DFT results

- the gas-phase reaction Hf(MeCp)2(CH3)2 + cyclo[CH2SiH2CH2SiH2] → Hf(CH2SiH2CH2SiH2(cyclo[CHCHCHCHC(CH3)]))(MeCp)(CH3)2, second reactant: a molecular model of a carbosilane ring of two Si; surface modeled: a low-k organosilicate: PBE0-D3(BJ)//ωB97X-D3(BJ) (remark: not checked against measurements) Δ_rH(298 K) 56.1 kJ mol⁻¹
- the aqueous cleavage of the Si-Ge bond of SiH(GeH3)(OH)-GeH3 (a cluster model of SiGe) by F⁻ with NH4⁺, 3 further explicit waters, etchant at 1 mol/L, its parts already together, associative path: ωB97M-V/C-PCM//B3LYP-D4 (remark: this method missed its lab check; the change with temperature is unreliable; ωB97M-V's barriers for Ge and SiGe are far above those from measured etch rates) decadic logarithm of the Eyring–Polanyi rate per bond in s⁻¹ at 80 °C with the pre-formed etchant complex at 1 mol dm⁻³ 4.9
- theta-aluminum(III) oxide, Mg_Al–N_O, charge +1, spin 1/2, on the O site with 3 Al at a mean 1.83 Å and the Al site with 6 O at a mean 1.93 Å, about C1 symmetry, nucleus: Al with 5 O at 1.87 to 1.93 Å and 1 N at 2.10 Å, 2.1 Å from the atom with the most spin: DD-PBE0 on HSE06 geometries (remark: the isotropic part lacks core polarization) a_iso(²⁷Al) -13.7 MHz, ²⁷Al anisotropic hyperfine constant b (A∥ = a + 2b) 1.20 MHz
- gaseous NbCl5(NCMe)⁻, doublet, in loosely held pieces, anion of: (acetonitrile)pentachloroniobium: ωB97X-D3(BJ) minimum Nb-Cl distance 2.305 angstrom, Nb–N distance 6.804 angstrom
- bare W(110), C atom (bonded to 3 H and Al, and to W of the surface; one of 3 alike) of intact adsorbed AlMe3, coverage 0.88 per nm²: r2SCAN ΔSCF on r2SCAN+rVV10 geometries (remark: not checked against measurements; at best metastable, as a reacted form is lower) ΔBE(C 1s) vs. C bonded to 3 H and Al in AlMe3(g) (adsorbate-free surface work function added) -1.18 eV, initial-state part of the C 1s shift (relative to C bonded to 3 H and Al in gaseous AlMe3, after adding the adsorbate-free surface's work function) 1.69 eV, final-state (screening) part of the C 1s shift (relative to C bonded to 3 H and Al in gaseous AlMe3, after adding the adsorbate-free surface's work function) -2.87 eV
- HfO2:Sr (Pca2₁, 6.25% cation-site substitution, 3.12% of O sites vacant for charge balance), (111)-oriented film at +2% epitaxial strain, biaxial, one Hf30Sr2O62 special quasirandom structure, uniform switching in which polar layers become spacers and vice versa: DFT-PBEsol (remark: not checked against measurements; the polar phase is strongly distorted) energy barrier to polarisation reversal, ΔE_b 48.1 meV per formula unit, energy offset of the reversed-polarization state from the starting state, without dopant migration 34.0 meV per formula unit, spontaneous polarization P_s (half the switched charge along c) 32.1 μC/cm2
- wurtzite AlN with Zn on 8.33% of the cation sites and Hf on 8.33% of the cation sites, (0001) film at -2% biaxial strain, one quasi-random Al40Zn4Hf4N48 cell, uniform polarization reversal through the layered hexagonal structure: HSE06 on r2SCAN+rVV10 geometries (remark: not checked against measurements) energy barrier to polarisation reversal, ΔE_b 505.9 meV per formula unit
- HfO2/SiO2 on Si0.75Ge0.25(001) strained to Si, O atom (bonded to 3 Si at 1.78 to 1.90 Å; 2.3 Å from the defect's centre; 1.8 Å into the amorphous SiO2 from the Si0.75Ge0.25/SiO2 interface at the channel's upper face) at a Si dangling bond (backed by one Ge, one O and one Si) with added O (charge +1; 0.2 Å into the Si0.75Ge0.25 from the Si0.75Ge0.25/SiO2 interface at the channel's upper face) in a stack: r2SCAN ΔSCF on HSE06 geometries (remark: atoms' shifts narrowly missed their lab check; one small model of the interface; the alloy is an ordered stand-in; the defect has rebonded away from its first site) E_B(O 1s) − mean E_B(O 1s, interior of defect-free a-SiO2 on the upper channel face) 1.66 eV
- hydroxylated hexagonal La2O3(0001), with 10.0 OH per nm², Cl atom (bonded to 3 La of the surface) of reacted Cl2 (split into 2 × Cl (on La)), coverage 0.83 per nm²: PBEsol ΔSCF on r2SCAN+rVV10 geometries (remark: not checked against measurements; one of several forms of this termination; the surface is metastable, as it has a lower form; other products may be lower; a little less sure, as it converged slowly) Cl 2p3/2 binding energy minus that of Cl bonded to Cl in gaseous Cl2 -5.83 eV
- gallium mononitride, Fe_Ga–Li_Ga, charge -2, Cs symmetry, local vibrational mode: the highest of 9, mostly of atoms other than the defect's Li: DFT-r2SCAN (remark: may lie within the host's longitudinal optical band) mode frequency (harmonic) 758 cm⁻¹
- trinickel silicide (Pm-3m, No. 221), Br_i, Br on the Si site with the host atom pushed off it, p(HBr) = p(H2) = 1 bar, assuming no compound formation: DFT-r2SCAN (remark: not checked against measurements; the small cell strains the interstitial, raising its energy) log₁₀ c_eq (dissolved Br atoms per host atom, T = 100 °C) -116.6, log₁₀ c_eq (dissolved Br atoms per host atom, T = 400 °C) -66.5, log₁₀ c_eq (dissolved Br atoms per host atom, T = 800 °C) -43.1
- gallium monosulfide (P63/mmc, No. 194), β-GaS type, [0001] tension, other stress components relaxed: r2SCAN+rVV10 (remark: the structure may change to another form before the highest stress) transverse strain perpendicular to the loading direction and to [2-1-10] at 4.4% tensile strain -0.2 %, transverse strain perpendicular to the loading direction and to [2-1-10] at 5% tensile strain -0.2 %, transverse strain perpendicular to the loading direction and to [2-1-10] at 5.6% tensile strain -0.2 %, transverse strain perpendicular to the loading direction and to [2-1-10] at 6.2% tensile strain -0.2 %, transverse strain perpendicular to the loading direction and to [2-1-10] at 6.7% tensile strain -0.2 %, transverse strain perpendicular to the loading direction and to [2-1-10] at 7.5% tensile strain -0.2 %
- Be-doped Σ5 (310)[001] symmetric tilt grain boundary of bcc Mo, Γ = 1/0.78 atoms/nm²: DFT-r2SCAN (remark: this method missed its lab check) E_seg,min (from a bulk Mo substitutional site, negative if bound) -1.16 eV
- hybrid organosilica glass (SiCOH) with CH2 substituted for one in four bridging oxygens (simulation cell Si32C16O48H32), reaction Si-C + H2S → Si-SH + H-C of one molecule with one Si-C bond, 1.87 Å bond selected for a low-energy activated complex, first shell of 2 O and 2 C for the attacked Si, 2 H and 2 Si for the leaving C, Si–C–neighbor angles 109°, 110°, 111°: PBE0-D3(BJ) on r2SCAN+rVV10 geometries (remark: barely checked against measurements; the glass is a bond-switching model; probably about 0.2 eV too low, to judge by coupled cluster on molecules) barrier height ΔE‡ relative to the infinitely separated molecule and glass 1.84 eV, barrier to reaction from the molecule's energetically most favourable state beside the bond 2.46 eV
- 4H-SiC (P63mc), Cl on C's site next to Sc on Si's site, 4H polytype, charge -1, spin 1/2, on the hexagonal site of C and the quasi-cubic site of Si, about C1 symmetry, nucleus: C with 4 Si at 1.83 to 1.90 Å, 1.83 Å from the atom with the most spin: DD-PBE0 on HSE06 geometries ¹³C isotropic hyperfine parameter a_iso 28.8 MHz, dipolar ¹³C hyperfine coupling constant T (A∥ = a_iso + 2T) 1.75 MHz, Voronoi spin population of the atom 0.029 electrons
- amorphous oxide of Ga and Zn in the atomic ratio 1:1, O atom (neighbours Ga at 1.81 Å (which has 4 O), Zn at 1.91 Å (4 O), Zn at 1.91 Å (4 O)), defect-free quenched configuration #6, spectral broadening 1 eV, measured ZnO peak used as the energy calibration standard: LAK with a full core hole on r2SCAN geometries (remark: such values missed their lab check; a learned potential made the glass) E_onset (O K-edge, σ = 0.25 Mb) 532.01 eV, normalized first moment of the O K-edge XAS spectrum over 528–548 eV 538.69 eV, O K-edge XAS peak position (1st of 4 peaks) 533.6 eV, hν at the 2nd of 4 O K-edge absorption maxima 536.8 eV, energy of the 3rd of 4 peaks in the O K-edge XAS spectrum 538.7 eV, 4th peak energy in O K-XANES (of 4 peaks) 544.8 eV
- aluminium nitride, Hf_Al–S_N, charge 0, spin 1, about C3v symmetry, nucleus: Al with 4 N at 1.89 to 1.93 Å, 4.39 Å from the atom with the most spin: DD-PBE0 on HSE06 geometries ²⁷Al quadrupolar coupling constant 4.30 MHz, Voronoi spin population of the atom 0.009 electrons
- hydroxylated m-ZrO2(-111) (4.5 bridging OH nm⁻²), reaction O-AlEt2* + H2O → O-AlEt(OH)* + C2H6 (co-reactant's ligand exchange; following O-H* + AlEt3 → O-AlEt2* + C2H6; the grafted Al is bonded to two O of the surface), simulation box cross-sectional area: 1.33 nm2: r2SCAN+rVV10 (remark: other bonds change too) zero-point energy correction to the reaction energy (separated reactants to separated products) 0.09 eV
- S at the coincidence interface of Mo(110) with Ti(0001), one solute atom per 1.05 nm², matched at 15:14 surface cells, rotated by 0.4°, Ti strained by 1.4% and -0.6%: DFT-r2SCAN (remark: not checked against measurements; an idealized interface, with no sites tried inside the Ti; the partner has distorted; a lower, rearranged form isn't counted; the host has moments that may be an artifact) solute free-surface segregation energy, Mo fracture surface vs bulk Mo substitutional site (negative if favourable) -4.68 eV
- tungsten on the gallium site with added hydrogen near the interface of a-HfO2 on a-InGaZnO4, a-InGaZnO4 side of interface 1, d = 2.8 Å: HISS (remark: one site in one model; includes a wider rearrangement of the stack; an unsure charge correction; its depth differs with its charge; not checked against measurements) hydrogen binding energy (positive when bound, relative to the free atom) for E_F at the top of the valence band of amorphous InGaZnO4 5.94 eV, E_b(H) at E_F = midgap of a-InGaZnO4 (vs. free H atom, E_b > 0 means bound) 4.16 eV, E_b(H) at E_F = E_C of a-InGaZnO4 (vs. free H atom, E_b > 0 means bound) 2.39 eV
- Si3H8 adsorbed on Ru/Si-terminated CsCl-type RuSi(110) precovered with 7.2 Cl per nm², slab area 0.97 × 10⁻¹⁴ cm² per cell: rev-vdW-DF2 (remark: this method missed its lab check on clean surfaces; the surface itself rearranges; the layer rearranges into a higher form than its reference, and a lower one may exist; it may split as it lands; an adsorbate has partly split; the clean surface was searched harder than the layer) change in E_ads with respect to the pristine surface (positive = less strongly bound) 1.66 eV
- dried amorphous SiO2, with strained, exposed Si and 1.4 free OH per nm², Cl atom (bonded to Hf, and to Si of the surface; Cl-Hf 2.65 Å, Cl-surface Si 2.21 Å) of intact adsorbed HfCp2Cl2, coverage 0.69 per nm²: HSE06 ΔSCF on r2SCAN+rVV10 geometries (remark: its lab check passed, but had no case like this; one small patch, and a learned potential made the glass; the surface is metastable, as it has a lower form) Cl 2p3/2 binding energy (referenced to the vacuum level of the adsorbate-free surface, calibrated to one measured line) 206.01 eV
- Mn replacing Si at the Σ5 (310) symmetric tilt boundary about [001] in fluorite-structured CoSi2, Γ = 1/0.89 atoms/nm²: DFT-PBEsol (remark: not checked against measurements; the fracture surfaces are metastable) Δ(2γ_int) per solute atom in the Rice-Wang model, solute at its most stable site on either fracture surface (negative = embrittling) -1.59 eV
- amorphous Ga2O3 (a-Ga2O3), O atom (bonded to 3 Ga; 2.55 Å from the defect) at an O vacancy holding one H (charge -1; as H on metal; the missing O was bonded to 3 Ga; nearest metals Ga at 1.6 Å, Ga at 1.9 Å, Ga at 2.1 Å, Ga at 3.2 Å and Ga at 3.4 Å): DFT-r2SCAN (remark: not checked against measurements; a learned potential made the glass; metals trap two of the electrons; without the cell's charged background, about 0.2 eV higher per unit of positive charge; with the core hole its sign may differ) initial-state O 1s core-level binding energy shift relative to the O average in the defect-free film -0.58 eV, O 1s binding energy shift in the initial-state approximation, relative to the same atom without the defect -0.04 eV
- fluorinated wurtzite ZnO(10-10) slab, 11.9 F per nm², reacted GaMe3 (split into C2H6Ga (on F and O) and CH3 (on Zn)), surface coverage 0.75 nm⁻²: r2SCAN on r2SCAN+rVV10 geometries (remark: the surface is metastable, as it has a lower form; other products may be lower) vacuum level (VL) shift due to the adsorbate, referenced to the adsorbate-free surface -0.71 eV
- Zn_Ni in NiAl(100) (Al-terminated, site depth 1.4 Å): BEEF-vdW on rescaled rev-vdW-DF2 geometries (remark: the same calculation in rev-vdW-DF2 missed its lab check on pure metals) energy change on moving the impurity to this site from an equivalent site 4.3 Å below the surface -0.05 eV
- Te adatom on free-standing monolayer 2H-WSe2: rev-vdW-DF2 preferred charge state when the Fermi level lies at the middle of the band gap 0.00 e
- ferroelectric orthorhombic hafnium(IV) oxide, Y_Hf, charge 0, spin 1/2, about C1 symmetry, nucleus: Hf with 7 O at 2.03 to 2.25 Å, 2.25 Å from the atom with the most spin: r2SCAN on HSE06 geometries (remark: a lower, rearranged state exists; the defect's images may have set the spin's place; the electron may be partly the host's own; the isotropic part lacks core polarization) isotropic component of the ¹⁷⁷Hf hyperfine tensor -9.20 MHz, dipolar ¹⁷⁷Hf hyperfine coupling constant T (A∥ = a_iso + 2T) 0.33 MHz
- B atom replacing Si at the coincident-lattice interface between tetragonal MoSi2(110) and the (0001) face of Ti, energetically preferred site, coverage of one solute per 0.71 nm², surface cells matched 4:9, misorientation 0.1°, Ti in-plane strains 2.8% and 2.5%: DFT-r2SCAN (remark: an idealized interface, with no sites tried inside the Ti; a lower structure may exist; a lower, rearranged form isn't counted) r_min(B–Si) measured from the solute 1.99 angstrom, r_min(B–Mo) measured from the solute 2.40 angstrom, r_min(B–Ti) measured from the solute 2.49 angstrom, B solute Voronoi volume 10.3 Å³
- amorphous In-Zn oxide (In:Zn = 1:1), In atom (bonded to 4 O; to 5 O without the defect; 2.40 Å from the defect) at an O vacancy holding one H (charge -1; as H on metal; the missing O was bonded to 1 In and 2 Zn; nearest metals Zn at 1.8 Å, In at 2.4 Å, Zn at 2.4 Å, In at 3.4 Å and Zn at 3.7 Å): HSE06 on r2SCAN geometries (remark: such values missed their lab check, which had only other elements; a learned potential made the glass; it may ionize in a larger cell; metals trap two of the electrons, and in HSE06 such forms are almost never as stable as charge +1) ¹¹⁵In NMR quadrupolar coupling parameter C_Q 325 MHz
- amorphous Ga-Zn oxide (Ga:Zn = 1:2), O atom (bonded to 1 Ga and 3 Zn; 3.20 Å from the defect) at an O vacancy (charge +2; the missing O was bonded to 1 Ga and 3 Zn; nearest metals Zn at 2.1 Å, Zn at 2.3 Å, Zn at 2.5 Å, Ga at 3.1 Å and Zn at 3.3 Å): LAK on r2SCAN geometries (remark: such values missed their lab check; a learned potential made the glass; includes a lasting rearrangement of the glass) ¹⁷O C_Q 2.33 MHz
- amorphous oxide of In and Ga in the atomic ratio 3:1, O atom (bonded to 4 In; 3.73 Å from the defect) at an O vacancy (charge +2; the missing O was bonded to 4 In; nearest metals In at 2.5 Å, In at 2.6 Å, In at 2.7 Å, In at 2.8 Å and Ga at 2.9 Å): DFT-r2SCAN (remark: not checked against measurements; a learned potential made the glass; without the cell's charged background, about 0.2 eV higher per unit of positive charge; with the core hole its sign may differ) initial-state O 1s core-level binding energy shift relative to the O average in the defect-free film 0.26 eV, O 1s binding energy shift in the initial-state approximation, relative to the same atom without the defect 0.17 eV